DFT results

With PET-OMat-S (machine-learned potential), we obtain for the (100) surface of MgAg8Sn2 in C2/m (14.6 Å thick) a surface energy of 0.58 J/m2.
With HSE06 hybrid DFT, we obtain for the (100) surface of Mg3WRh4 in I4/mmm (4.3 Å thick) (remark: doubtful: it includes the strain energy of another functional's geometry) a surface energy of 1.73 J/m2.
Calculations on the (11-20) surface of ordered AlP0.2Sb0.8 in R3m (4.3 Å thick) with DFT-LDA (remark: doubtful: it includes the strain energy of another functional's geometry) yield a surface energy of 0.62 J/m2.
With PET-OMat-S (machine-learned potential), we obtain for the (110) surface of Zr2Co2Sn in Cmmm (14.9 Å thick) a surface energy of 1.53 J/m2.